Relaxed structures from a DFT study of these cases:
- (1,3-cyclohexadiene)(p-cymene)ruthenium adsorbed on a full inhibitor layer of aniline (bound by aniline → C6H6N* + ½ H2; 4.5 per nm²) on bare TiN(100)
- the reaction Ru(cymene)(chd) → Ru(chd)* + cymene* (Ru(cymene)(chd) = (1,3-cyclohexadiene)(p-cymene)ruthenium) at a full inhibitor layer of aniline (bound by aniline → C6H6N* + ½ H2; 4.5 per nm²) on bare TiN(100)
- the reaction Ru(cymene)(chd) → Ru(cymene)* + chd* (Ru(cymene)(chd) = (1,3-cyclohexadiene)(p-cymene)ruthenium) at a full inhibitor layer of aniline (bound by aniline → C6H6N* + ½ H2; 4.5 per nm²) on bare TiN(100)
- the reaction [C6H6N]* + Ru(cymene)(chd) → [C6H6N]Ru(cymene)* + chd (Ru(cymene)(chd) = (1,3-cyclohexadiene)(p-cymene)ruthenium) at a full inhibitor layer of aniline (bound by aniline → C6H6N* + ½ H2; 4.5 per nm²) on bare TiN(100)
- (1,3-cyclohexadiene)(p-cymene)ruthenium adsorbed on a full inhibitor layer of aniline (bound by aniline → C6H6N* + ½ H2; 4.5 per nm²), less one molecule per cell, on bare TiN(100)
- the reaction [C6H6N]* + Ru(cymene)(chd) → [C6H6N]Ru(cymene)* + chd (Ru(cymene)(chd) = (1,3-cyclohexadiene)(p-cymene)ruthenium) at a full inhibitor layer of aniline (bound by aniline → C6H6N* + ½ H2; 4.5 per nm²), less one molecule per cell, on bare TiN(100)
- the reaction Ru(cymene)(chd) → Ru(chd)* + cymene* (Ru(cymene)(chd) = (1,3-cyclohexadiene)(p-cymene)ruthenium) at a full inhibitor layer of aniline (bound by aniline → C6H6N* + ½ H2; 4.5 per nm²), less one molecule per cell, on bare TiN(100)
- the reaction Ru(cymene)(chd) → Ru(cymene)* + chd* (Ru(cymene)(chd) = (1,3-cyclohexadiene)(p-cymene)ruthenium) at a full inhibitor layer of aniline (bound by aniline → C6H6N* + ½ H2; 4.5 per nm²), less one molecule per cell, on bare TiN(100)

They can include metastable forms and reference structures, such as a clean host or a free molecule. Learned potentials proposed many of the starting structures, and made any amorphous part.

A slab (C58H64N87RuTi80), relaxed in r2SCAN+rVV10 with the first 80 atoms held:
290
Lattice="13.3585 0 0 0 13.3585 0 0 0 30" pbc="T T F"
N 0 0 6
N 6.679 0 6
Ti 4.676 0.668 6
Ti 11.355 0.668 6
N 2.672 1.336 6
N 9.351 1.336 6
Ti 0.668 2.004 6
Ti 7.347 2.004 6
N 5.343 2.672 6
N 12.023 2.672 6
Ti 3.34 3.34 6
Ti 10.019 3.34 6
N 1.336 4.008 6
N 8.015 4.008 6
Ti 6.011 4.676 6
Ti 12.691 4.676 6
N 4.008 5.343 6
N 10.687 5.343 6
Ti 2.004 6.011 6
Ti 8.683 6.011 6
N 0 6.679 6
N 6.679 6.679 6
Ti 4.676 7.347 6
Ti 11.355 7.347 6
N 2.672 8.015 6
N 9.351 8.015 6
Ti 0.668 8.683 6
Ti 7.347 8.683 6
N 5.343 9.351 6
N 12.023 9.351 6
Ti 3.34 10.019 6
Ti 10.019 10.019 6
N 1.336 10.687 6
N 8.015 10.687 6
Ti 6.011 11.355 6
Ti 12.691 11.355 6
N 4.008 12.023 6
N 10.687 12.023 6
Ti 2.004 12.691 6
Ti 8.683 12.691 6
Ti 0 0 8.112
Ti 6.679 0 8.112
N 4.676 0.668 8.112
N 11.355 0.668 8.112
Ti 2.672 1.336 8.112
Ti 9.351 1.336 8.112
N 0.668 2.004 8.112
N 7.347 2.004 8.112
Ti 5.343 2.672 8.112
Ti 12.023 2.672 8.112
N 3.34 3.34 8.112
N 10.019 3.34 8.112
Ti 1.336 4.008 8.112
Ti 8.015 4.008 8.112
N 6.011 4.676 8.112
N 12.691 4.676 8.112
Ti 4.008 5.343 8.112
Ti 10.687 5.343 8.112
N 2.004 6.011 8.112
N 8.683 6.011 8.112
Ti 0 6.679 8.112
Ti 6.679 6.679 8.112
N 4.676 7.347 8.112
N 11.355 7.347 8.112
Ti 2.672 8.015 8.112
Ti 9.351 8.015 8.112
N 0.668 8.683 8.112
N 7.347 8.683 8.112
Ti 5.343 9.351 8.112
Ti 12.023 9.351 8.112
N 3.34 10.019 8.112
N 10.019 10.019 8.112
Ti 1.336 10.687 8.112
Ti 8.015 10.687 8.112
N 6.011 11.355 8.112
N 12.691 11.355 8.112
Ti 4.008 12.023 8.112
Ti 10.687 12.023 8.112
N 2.004 12.691 8.112
N 8.683 12.691 8.112
N 13.354 0.007 10.242
Ti 4.684 0.656 10.229
Ti 11.341 0.667 10.234
N 2.677 1.332 10.248
N 9.35 1.331 10.24
Ti 0.688 2.026 10.214
Ti 7.36 1.988 10.235
N 5.343 2.678 10.241
N 12.019 2.679 10.24
Ti 3.316 3.345 10.228
Ti 9.988 3.357 10.226
Ti 6.056 4.692 10.23
Ti 12.725 4.688 10.222
N 4.01 5.345 10.246
N 10.688 5.343 10.245
Ti 1.968 6.012 10.229
Ti 8.649 6.007 10.224
Ti 4.701 7.337 10.228
Ti 11.386 7.33 10.222
N 2.681 8.009 10.248
N 9.359 8.011 10.238
Ti 0.677 8.676 10.223
Ti 7.348 8.677 10.234
N 5.338 9.359 10.242
N 12.016 9.353 10.236
Ti 3.308 10.03 10.236
Ti 9.981 10.039 10.22
Ti 12.729 11.34 10.215
Ti 6.055 11.366 10.235
N 4.014 12.02 10.25
N 10.687 12.024 10.244
Ti 1.994 12.685 10.226
Ti 8.644 12.686 10.221
N 6.672 0.004 10.26
N 1.34 4.013 10.255
N 8.016 4 10.259
N 0.002 6.683 10.255
N 6.681 6.685 10.262
N 1.338 10.683 10.253
N 8.015 10.682 10.255
Ti 5.349 2.659 12.219
Ti 12.042 2.662 12.221
Ti 4.013 5.353 12.237
Ti 9.349 8.025 12.217
Ti 5.36 9.342 12.225
Ti 12.037 9.359 12.221
Ti 10.689 12.03 12.228
Ti 13.351 13.35 12.234
N 4.643 0.67 12.329
Ti 9.348 1.329 12.267
Ti 2.646 1.351 12.288
N 0.655 1.996 12.293
N 7.341 1.984 12.31
N 3.364 3.346 12.34
N 10.038 3.345 12.315
N 6.017 4.676 12.342
N 12.674 4.675 12.322
Ti 10.693 5.337 12.254
N 8.704 6.016 12.332
N 4.661 7.352 12.344
N 11.344 7.367 12.319
Ti 2.661 8.021 12.256
N 0.668 8.672 12.3
N 7.358 8.682 12.34
N 10.036 10.019 12.339
N 6.011 11.354 12.339
N 12.674 11.367 12.349
Ti 3.987 12.029 12.251
N 1.999 12.693 12.339
N 8.692 12.699 12.323
N 11.362 0.669 12.384
N 2.015 6.02 12.355
N 3.352 10.026 12.352
Ti 1.374 4.03 12.481
Ti 8.035 3.995 12.497
Ti 6.669 6.669 12.525
Ti 13.326 6.689 12.514
Ti 1.34 10.684 12.496
Ti 6.65 13.345 12.52
Ti 8.058 10.684 12.557
H 10.05 2.041 14.161
H 10.571 6.349 14.261
H 4.884 4.793 14.421
H 3.198 8.852 14.386
N 6.471 0.115 14.501
N 8.007 3.768 14.477
N 1.283 3.852 14.469
N 13.24 6.652 14.497
N 6.681 6.789 14.518
N 1.122 10.531 14.468
N 8.108 10.785 14.511
H 3.169 1.973 14.586
H 10.055 8.932 14.661
H 5.331 11.054 14.658
H 6.947 0.956 14.823
H 0.586 4.5 14.828
H 0.404 11.156 14.82
H 7.57 11.619 14.758
C 2.189 1.658 14.949
H 7.365 4.412 14.933
H 0.772 6.888 14.933
H 7.321 7.509 14.851
C 9.389 1.834 15
C 1.165 2.63 15.07
C 11.009 5.909 15.154
C 2.526 8.702 15.231
C 8.425 2.809 15.352
C 5.098 5.166 15.419
C 12.377 6.127 15.424
C 1.452 9.601 15.411
H 2.825 13.012 15.378
H 10.437 0.045 15.527
C 2.025 0.377 15.469
C 5.066 11.725 15.469
C 5.607 13.027 15.482
C 6.055 6.192 15.583
C 9.625 9.223 15.617
C 8.612 10.202 15.65
C 13.35 2.26 15.758
C 9.709 0.782 15.853
H 12.556 2.994 15.883
H 9.097 5.343 15.896
C 0.851 0.026 16.125
C 10.15 5.415 16.127
H 3.732 7.146 16.067
C 2.884 7.798 16.226
C 13.205 0.984 16.273
H 3.712 3.814 16.333
C 4.461 4.581 16.504
H 3.98 10.224 16.539
C 5.285 0.488 16.584
H 5.645 1.509 16.595
C 0.736 9.507 16.626
C 4.336 11.245 16.552
H 0.753 12.403 16.572
C 7.908 2.736 16.666
C 12.83 5.775 16.714
H 10.941 7.96 16.738
H 12.291 0.736 16.797
C 10.141 8.687 16.791
H 13.233 10.153 16.775
C 6.354 6.58 16.91
C 8.129 10.593 16.919
H 7.203 3.497 16.991
H 0.517 5.928 16.951
H 7.345 11.342 16.969
C 9.131 0.689 17.11
H 7.088 7.365 17.072
C 10.62 5.065 17.384
C 2.19 7.751 17.428
C 8.259 1.703 17.517
C 1.108 8.612 17.611
C 4.55 0.004 17.652
C 11.971 5.253 17.666
C 4.081 12.049 17.654
C 4.765 4.983 17.799
H 9.361 13.216 17.765
H 1.008 3.887 17.863
C 5.718 5.985 17.987
C 9.645 9.077 18.029
H 2.09 1.603 18.142
H 9.938 4.673 18.129
C 8.631 10.032 18.079
H 2.481 7.046 18.198
H 4.337 0.661 18.488
H 7.823 1.668 18.509
H 0.534 8.571 18.532
H 3.524 11.659 18.497
H 12.376 12.851 18.539
H 4.261 4.527 18.64
H 12.369 4.979 18.636
H 11.364 1.598 18.749
C 1.493 3.61 18.791
C 2.098 2.332 18.946
H 10.043 8.643 18.938
H 5.966 6.316 18.99
H 8.226 10.346 19.036
H 0.786 11.204 18.983
H 1.425 12.844 19.162
H 11.699 10.723 19.591
C 0.729 12.117 19.58
C 12.665 12.668 19.58
C 11.81 1.707 19.731
H 11.065 3.726 19.988
C 1.46 4.393 19.992
H 0.841 5.291 19.961
H 10.656 12.037 20.146
C 11.678 11.653 20.164
C 12.539 0.631 20.302
C 2.579 2.082 20.274
Ru 0.459 2.505 20.3
C 11.624 2.918 20.443
H 2.877 1.058 20.495
H 3.363 5.28 20.511
H 4.398 3.197 20.583
H 1.061 11.864 20.59
C 2.677 4.506 20.888
C 3.381 3.147 20.998
H 11.934 11.425 21.203
C 13.135 0.845 21.568
C 12.205 3.114 21.722
H 11.924 5.239 21.741
H 2.355 4.849 21.875
H 0.406 0.075 21.996
H 3.497 2.86 22.046
C 12.964 2.062 22.288
C 12.03 4.413 22.445
H 11.13 4.387 23.067
H 12.882 4.62 23.091
H 0.079 2.194 23.253

A slab (C42H42N87Ti80), relaxed in r2SCAN+rVV10 with the first 80 atoms held:
251
Lattice="13.3585 0 0 0 13.3585 0 0 0 27.5" pbc="T T F"
N 0 0 6
N 6.679 0 6
Ti 4.676 0.668 6
Ti 11.355 0.668 6
N 2.672 1.336 6
N 9.351 1.336 6
Ti 0.668 2.004 6
Ti 7.347 2.004 6
N 5.343 2.672 6
N 12.023 2.672 6
Ti 3.34 3.34 6
Ti 10.019 3.34 6
N 1.336 4.008 6
N 8.015 4.008 6
Ti 6.011 4.676 6
Ti 12.691 4.676 6
N 4.008 5.343 6
N 10.687 5.343 6
Ti 2.004 6.011 6
Ti 8.683 6.011 6
N 0 6.679 6
N 6.679 6.679 6
Ti 4.676 7.347 6
Ti 11.355 7.347 6
N 2.672 8.015 6
N 9.351 8.015 6
Ti 0.668 8.683 6
Ti 7.347 8.683 6
N 5.343 9.351 6
N 12.023 9.351 6
Ti 3.34 10.019 6
Ti 10.019 10.019 6
N 1.336 10.687 6
N 8.015 10.687 6
Ti 6.011 11.355 6
Ti 12.691 11.355 6
N 4.008 12.023 6
N 10.687 12.023 6
Ti 2.004 12.691 6
Ti 8.683 12.691 6
Ti 0 0 8.112
Ti 6.679 0 8.112
N 4.676 0.668 8.112
N 11.355 0.668 8.112
Ti 2.672 1.336 8.112
Ti 9.351 1.336 8.112
N 0.668 2.004 8.112
N 7.347 2.004 8.112
Ti 5.343 2.672 8.112
Ti 12.023 2.672 8.112
N 3.34 3.34 8.112
N 10.019 3.34 8.112
Ti 1.336 4.008 8.112
Ti 8.015 4.008 8.112
N 6.011 4.676 8.112
N 12.691 4.676 8.112
Ti 4.008 5.343 8.112
Ti 10.687 5.343 8.112
N 2.004 6.011 8.112
N 8.683 6.011 8.112
Ti 0 6.679 8.112
Ti 6.679 6.679 8.112
N 4.676 7.347 8.112
N 11.355 7.347 8.112
Ti 2.672 8.015 8.112
Ti 9.351 8.015 8.112
N 0.668 8.683 8.112
N 7.347 8.683 8.112
Ti 5.343 9.351 8.112
Ti 12.023 9.351 8.112
N 3.34 10.019 8.112
N 10.019 10.019 8.112
Ti 1.336 10.687 8.112
Ti 8.015 10.687 8.112
N 6.011 11.355 8.112
N 12.691 11.355 8.112
Ti 4.008 12.023 8.112
Ti 10.687 12.023 8.112
N 2.004 12.691 8.112
N 8.683 12.691 8.112
N 13.354 0.007 10.242
Ti 4.685 0.656 10.228
Ti 11.34 0.666 10.234
N 2.677 1.331 10.244
N 9.35 1.331 10.242
Ti 0.687 2.026 10.212
Ti 7.361 1.988 10.235
N 5.343 2.678 10.24
N 12.019 2.679 10.239
Ti 3.316 3.346 10.227
Ti 9.987 3.356 10.224
Ti 6.055 4.692 10.229
Ti 12.726 4.689 10.221
N 4.01 5.345 10.246
N 10.688 5.344 10.244
Ti 1.967 6.012 10.229
Ti 8.648 6.008 10.224
Ti 4.701 7.337 10.228
Ti 11.386 7.332 10.224
N 2.681 8.008 10.248
N 9.359 8.01 10.241
Ti 0.676 8.675 10.224
Ti 7.348 8.678 10.235
N 5.338 9.359 10.242
N 12.015 9.352 10.238
Ti 3.307 10.03 10.235
Ti 9.982 10.038 10.221
Ti 12.728 11.34 10.216
Ti 6.055 11.365 10.234
N 4.014 12.019 10.25
N 10.687 12.023 10.245
Ti 1.994 12.684 10.225
Ti 8.645 12.687 10.222
N 6.672 0.004 10.26
N 1.339 4.013 10.255
N 8.016 4.001 10.258
N 0.001 6.683 10.257
N 6.681 6.686 10.263
N 1.337 10.682 10.253
N 8.015 10.682 10.255
Ti 5.351 2.66 12.218
Ti 12.041 2.662 12.219
Ti 10.695 5.337 12.249
Ti 4.011 5.352 12.237
Ti 9.35 8.023 12.221
Ti 5.359 9.343 12.226
Ti 12.036 9.358 12.224
Ti 3.988 12.028 12.25
Ti 10.689 12.03 12.23
Ti 13.352 13.353 12.235
N 4.644 0.671 12.327
Ti 9.349 1.331 12.274
Ti 2.648 1.351 12.279
N 0.656 1.997 12.289
N 7.341 1.987 12.311
N 3.364 3.345 12.34
N 10.04 3.347 12.31
N 6.017 4.677 12.34
N 12.673 4.676 12.323
N 8.705 6.016 12.335
N 4.661 7.352 12.345
N 11.344 7.364 12.329
Ti 2.661 8.021 12.255
N 0.668 8.671 12.302
N 7.357 8.682 12.341
N 10.036 10.019 12.342
N 6.009 11.354 12.339
N 12.674 11.367 12.347
N 1.999 12.693 12.335
N 8.691 12.698 12.326
N 11.361 0.67 12.383
N 2.017 6.018 12.355
N 3.351 10.026 12.352
Ti 1.371 4.023 12.484
Ti 8.038 4.001 12.494
Ti 6.667 6.667 12.524
Ti 13.327 6.688 12.521
Ti 1.339 10.686 12.493
Ti 6.651 13.344 12.518
Ti 8.055 10.682 12.557
H 10.077 2.089 14.164
H 10.61 6.26 14.345
H 4.88 4.779 14.424
H 3.2 8.875 14.385
N 6.469 0.115 14.496
H 3.094 1.894 14.549
N 1.263 3.823 14.464
N 8.023 3.789 14.475
N 13.271 6.657 14.503
N 6.677 6.778 14.521
N 1.115 10.541 14.464
N 8.084 10.779 14.51
H 9.959 8.851 14.678
H 5.349 11.051 14.729
H 6.941 0.961 14.809
H 0.597 4.495 14.835
H 0.395 11.165 14.815
H 7.573 11.633 14.752
C 2.111 1.608 14.935
H 7.393 4.441 14.937
H 0.807 6.923 14.914
H 7.326 7.487 14.857
C 9.392 1.841 14.973
C 1.121 2.608 15.076
C 11.09 5.838 15.227
C 2.54 8.735 15.241
C 8.415 2.802 15.331
H 2.693 12.944 15.341
C 5.08 5.166 15.418
C 1.461 9.628 15.417
H 10.449 0.053 15.48
C 1.921 0.334 15.46
C 12.457 6.096 15.455
C 5.044 11.758 15.494
C 5.566 13.067 15.461
C 6.041 6.189 15.583
C 9.523 9.154 15.629
C 8.547 10.17 15.651
C 9.698 0.768 15.802
C 13.315 2.277 15.8
H 12.545 3.031 15.931
H 9.228 5.182 16.024
H 3.775 7.213 16.094
C 0.762 0.025 16.162
C 10.285 5.291 16.218
C 2.921 7.857 16.25
C 13.152 1.013 16.342
H 3.678 3.83 16.322
C 5.182 0.582 16.5
H 5.525 1.609 16.468
C 4.427 4.595 16.502
C 7.864 2.686 16.627
C 0.757 9.548 16.64
H 3.943 10.296 16.604
C 4.281 11.324 16.574
H 0.649 12.407 16.616
C 12.971 5.731 16.72
H 10.789 7.853 16.763
C 10.012 8.605 16.809
H 13.249 10.186 16.787
H 12.255 0.799 16.912
H 0.664 5.905 16.917
C 6.329 6.583 16.91
C 8.06 10.573 16.914
C 9.082 0.63 17.037
H 7.148 3.435 16.957
H 7.299 11.345 16.955
H 7.067 7.365 17.074
C 8.192 1.623 17.45
C 10.813 4.929 17.449
C 2.243 7.83 17.461
C 4.406 0.144 17.558
C 1.15 8.679 17.64
C 3.966 12.182 17.619
C 12.167 5.158 17.688
H 9.304 13.142 17.675
C 4.719 5.007 17.797
C 5.679 6.003 17.985
C 9.52 9.016 18.042
C 8.535 10.001 18.081
H 10.179 4.491 18.21
H 2.557 7.153 18.245
H 4.135 0.845 18.34
H 7.724 1.551 18.425
H 3.373 11.832 18.454
H 4.209 4.564 18.644
H 12.605 4.879 18.64
H 0.588 8.653 18.567
H 5.922 6.337 18.988
H 9.902 8.577 18.955
H 8.132 10.332 19.032

A slab (C52H56N87RuTi80), relaxed in r2SCAN+rVV10 with the first 80 atoms held:
276
Lattice="13.3585 0 0 0 13.3585 0 0 0 30" pbc="T T F"
N 0 0 6
N 6.679 0 6
Ti 4.676 0.668 6
Ti 11.355 0.668 6
N 2.672 1.336 6
N 9.351 1.336 6
Ti 0.668 2.004 6
Ti 7.347 2.004 6
N 5.343 2.672 6
N 12.023 2.672 6
Ti 3.34 3.34 6
Ti 10.019 3.34 6
N 1.336 4.008 6
N 8.015 4.008 6
Ti 6.011 4.676 6
Ti 12.691 4.676 6
N 4.008 5.343 6
N 10.687 5.343 6
Ti 2.004 6.011 6
Ti 8.683 6.011 6
N 0 6.679 6
N 6.679 6.679 6
Ti 4.676 7.347 6
Ti 11.355 7.347 6
N 2.672 8.015 6
N 9.351 8.015 6
Ti 0.668 8.683 6
Ti 7.347 8.683 6
N 5.343 9.351 6
N 12.023 9.351 6
Ti 3.34 10.019 6
Ti 10.019 10.019 6
N 1.336 10.687 6
N 8.015 10.687 6
Ti 6.011 11.355 6
Ti 12.691 11.355 6
N 4.008 12.023 6
N 10.687 12.023 6
Ti 2.004 12.691 6
Ti 8.683 12.691 6
Ti 0 0 8.112
Ti 6.679 0 8.112
N 4.676 0.668 8.112
N 11.355 0.668 8.112
Ti 2.672 1.336 8.112
Ti 9.351 1.336 8.112
N 0.668 2.004 8.112
N 7.347 2.004 8.112
Ti 5.343 2.672 8.112
Ti 12.023 2.672 8.112
N 3.34 3.34 8.112
N 10.019 3.34 8.112
Ti 1.336 4.008 8.112
Ti 8.015 4.008 8.112
N 6.011 4.676 8.112
N 12.691 4.676 8.112
Ti 4.008 5.343 8.112
Ti 10.687 5.343 8.112
N 2.004 6.011 8.112
N 8.683 6.011 8.112
Ti 0 6.679 8.112
Ti 6.679 6.679 8.112
N 4.676 7.347 8.112
N 11.355 7.347 8.112
Ti 2.672 8.015 8.112
Ti 9.351 8.015 8.112
N 0.668 8.683 8.112
N 7.347 8.683 8.112
Ti 5.343 9.351 8.112
Ti 12.023 9.351 8.112
N 3.34 10.019 8.112
N 10.019 10.019 8.112
Ti 1.336 10.687 8.112
Ti 8.015 10.687 8.112
N 6.011 11.355 8.112
N 12.691 11.355 8.112
Ti 4.008 12.023 8.112
Ti 10.687 12.023 8.112
N 2.004 12.691 8.112
N 8.683 12.691 8.112
N 13.356 0 10.243
Ti 4.695 0.646 10.218
Ti 11.377 0.673 10.225
N 2.675 1.33 10.246
N 9.357 1.333 10.234
Ti 0.668 2.022 10.22
Ti 7.346 1.992 10.21
N 5.339 2.676 10.234
N 12.016 2.677 10.243
Ti 3.321 3.346 10.225
Ti 6.058 4.687 10.224
Ti 12.712 4.66 10.24
N 4.014 5.344 10.24
Ti 1.975 6.003 10.218
Ti 8.65 6.02 10.245
N -0.001 6.678 10.245
Ti 4.709 7.34 10.218
Ti 11.367 7.333 10.226
N 2.679 8.01 10.236
Ti 0.666 8.69 10.228
Ti 7.354 8.691 10.25
N 12.012 9.349 10.247
N 5.338 9.362 10.243
Ti 3.307 10.035 10.23
Ti 9.986 10.018 10.229
Ti 12.727 11.337 10.236
Ti 6.047 11.367 10.226
N 4.007 12.02 10.245
N 10.688 12.02 10.244
Ti 1.975 12.682 10.236
Ti 8.639 12.675 10.217
N 6.674 0.001 10.253
Ti 10.002 3.366 10.255
N 1.341 4.007 10.259
N 8.021 4.003 10.264
N 10.684 5.345 10.259
N 6.681 6.691 10.259
N 9.352 8.012 10.253
N 1.336 10.682 10.26
N 8.012 10.684 10.262
Ti 9.351 1.334 12.207
Ti 5.336 2.66 12.211
Ti 4.011 5.343 12.228
Ti 2.67 8.019 12.22
Ti 5.347 9.352 12.228
Ti 3.996 12.027 12.242
Ti 10.696 12.015 12.223
N 11.331 0.646 12.312
N 4.652 0.673 12.334
Ti 2.659 1.358 12.257
N 0.676 1.992 12.272
N 7.351 1.985 12.263
Ti 12.04 2.651 12.297
N 5.993 4.665 12.314
N 12.693 4.671 12.339
Ti 10.687 5.365 12.287
N 2.031 6.019 12.337
N 8.679 6.005 12.323
N 11.344 7.349 12.262
N 4.661 7.362 12.339
Ti 9.34 8.039 12.305
N 0.675 8.67 12.31
Ti 12.027 9.323 12.272
N 10.022 10.037 12.321
N 2.013 12.692 12.344
N 8.692 12.708 12.333
Ti 0.005 13.345 12.3
N 3.367 3.336 12.355
N 10.018 3.333 12.413
Ti 1.396 4.024 12.443
Ti 0.032 6.632 12.389
N 7.338 8.701 12.358
N 3.347 10.016 12.369
N 5.989 11.368 12.35
N 12.675 11.352 12.365
Ti 6.637 0.035 12.535
Ti 8.013 3.984 12.483
Ti 6.65 6.694 12.512
Ti 1.349 10.664 12.508
Ti 8.029 10.747 12.558
N 6.655 0.303 14.496
N 7.548 3.817 14.473
N 6.617 6.598 14.479
N 0.137 6.681 14.509
N 1.193 10.653 14.504
N 8.055 10.768 14.533
H 6.538 3.911 14.558
N 1.401 4.135 14.586
H 5.511 9.033 14.608
H 4.099 12.829 14.612
H 9.746 12.87 14.623
H 0.795 4.972 14.703
H 7.05 5.704 14.717
H 0.826 7.403 14.719
H 2.991 8.668 14.661
H 0.474 11.325 14.748
H 7.519 0.753 14.79
C 12.186 1.442 14.842
H 2.706 1.942 14.835
C 12.681 2.715 14.822
C 12.256 7.113 14.842
C 13.073 0.316 14.917
H 11.12 1.278 14.889
C 0.737 2.941 14.884
H 12.025 3.571 14.859
C 9.573 7.973 14.926
H 7.371 10.085 14.857
H 10.049 3.219 14.955
C 11.192 6.182 14.974
C 9.879 6.61 15.027
H 8.551 8.308 15.022
C 11.946 8.487 14.97
C 10.631 8.894 14.986
H 12.755 9.207 15.024
H 10.417 9.948 15.038
C 1.075 0.516 15.088
C 1.641 1.813 15.059
H 11.437 5.14 15.12
H 9.084 5.883 15.147
H 12.628 12.695 15.059
H 1.728 13.015 15.193
C 6.356 7.314 15.607
C 5.814 8.609 15.565
C 2.499 8.92 15.6
C 1.572 9.977 15.631
C 8.754 11.23 15.619
C 9.658 12.31 15.553
C 4.646 12.77 15.552
C 5.978 13.227 15.606
C 8.047 3.368 15.67
C 9.417 3.101 15.827
H 11.041 0.192 16.625
H 5.194 10.339 16.634
H 2.983 11.952 16.626
Ru 1.473 3.369 16.696
H 6.149 3.368 16.697
H 3.618 7.476 16.699
C 5.605 9.345 16.716
C 3.999 12.319 16.692
C 10.375 12.701 16.681
C 7.219 3.205 16.802
C 2.889 8.274 16.764
H 7.627 0.233 16.942
C 6.656 6.791 16.888
H 7.985 9.715 16.936
C 1.025 10.315 16.89
C 8.642 10.568 16.862
H 0.277 11.103 16.939
C 6.606 13.235 16.87
H 7.081 5.794 16.957
H 0.659 6.937 17.046
H 10.998 2.526 17.138
C 9.936 2.727 17.057
H 12.446 6.24 17.467
C 0.12 6.362 17.793
H 2.812 5.721 17.937
C 10.241 12.042 17.894
C 4.653 12.297 17.92
H 1.143 13.338 17.851
C 7.749 2.837 18.026
C 6.432 7.53 18.037
C 2.391 8.667 17.999
C 5.909 8.819 17.964
C 1.444 9.686 18.048
C 9.364 10.962 17.968
C 5.958 12.77 17.998
H 12.222 4.012 18.137
C 2.175 4.871 18.147
C 0.755 5.036 18.05
C 9.114 2.601 18.172
C 13.296 3.906 18.238
H 3.384 1.014 18.369
C 0.512 2.646 18.512
C 2.754 3.645 18.541
H 13.232 1.776 18.586
H 3.828 3.552 18.645
C 1.921 2.5 18.673
H 0.117 6.956 18.713
H 4.155 11.903 18.797
H 10.807 12.365 18.759
C 1.57 0 18.857
H 7.085 2.716 18.875
H 2.719 8.171 18.905
H 5.742 9.409 18.857
H 9.246 10.413 18.897
H 6.488 12.764 18.945
C 2.53 1.168 19.035
H 6.681 7.095 18.999
H 1.016 9.987 18.998
H 2.089 12.414 19.015
H 9.525 2.306 19.13
H 0.75 0.045 19.58
C 3.056 1.211 20.473
H 3.779 2.016 20.613
H 3.546 0.267 20.723
H 2.236 1.366 21.18
